Computed values

Within CCSD(T)//ωB97X-D3(BJ), the gas-phase dissociative electron attachment e⁻ + SeCl(NEtMe) → SeCl⁻ + NEtMe (remark: not checked against measurements) is found to have a thermochemical threshold energy at 0 K of -0.05 eV.